According to r²SCAN, Ca$_3$Ta$_4$Nb$_2$O$_{12}$ (Pmm2) has a magnetization M of 0.00 μB per atom.

According to HSE, MgCdGeO$_4$ (Pnma) has a magnetization M of 0.00 μB per atom.

According to r2SCAN+rVV10, LiAg$_3$Si$_2$O$_6$ (Pca2$_1$) has a magnetization M of 0.00 μB per atom.

According to r²SCAN, Fe$_2$Zn (I4/mmm) has a magnetization M of 1.71 μB per atom.

At the r2SCAN+rVV10 level, PbSn$_7$O$_{16}$ (P2) shows a magnetization M of 0.00 μB per atom.

At the r²SCAN level, vacancy-ordered double perovskite Cs$_2$SnCl$_6$ (Fm-3m) shows a magnetization M of 0.00 μB per atom.

According to r²SCAN, Sr$_2$Mn$_2$OSe$_2$F$_2$ (I4/mmm) has a magnetization M of 0.00 μB per atom.

According to r²SCAN, MnV$_4$S$_8$ (F-43m) has a magnetization M of 0.85 μB per atom.

According to r²SCAN, Ni3In2Sn (P6/mmm) has a magnetization M of 0.00 μB per atom.

According to r²SCAN, W$_2$PN (P-6m2) has a magnetization M of 0.00 μB per atom.

At the r²SCAN level, PtSc$_6$N$_4$ (I4/mmm) shows a magnetization M of 0.00 μB per atom.

According to r²SCAN, Hf$_2$CN (I4$_1$/amd) has a magnetization M of 0.00 μB per atom.